First-principles data

crystal; space group; functional; result; experiment
hexagonal B2O13Si5; P-6, hexagonal; HSE06 hybrid DFT; calculated smallest direct gap 7.84 eV; -
KAg3Se2; P-3m1; HSE06 hybrid DFT; "calculated smallest direct gap 2.87 eV; theoretical density 4.54 g/cm³; signed distance to the hull of all other phases (positive above) 6 meV atom⁻¹"; -
La2AlVO6; P21/c; r2SCAN+U; calculated smallest direct gap 1.11 eV; -
La2Te3; R-3c; HSE06 hybrid DFT; calculated smallest direct gap 1.52 eV; La2Te3 (I-43d): band gap 1.4 eV
triclinic GaRa2Te5Y; P-1, triclinic; HSE06 hybrid DFT; calculated smallest direct gap 2.22 eV; -
MgBe4CdAs4; R3m; HSE06 hybrid DFT; "calculated smallest direct gap 1.42 eV; theoretical density 4.59 g/cm³"; -
orthorhombic P2SSn; Pmn21, orthorhombic; HSE06 hybrid DFT; calculated smallest direct gap 0.92 eV; -
Na2NiFe2O5; R3m; r2SCAN+U; calculated smallest direct gap 0.53 eV; -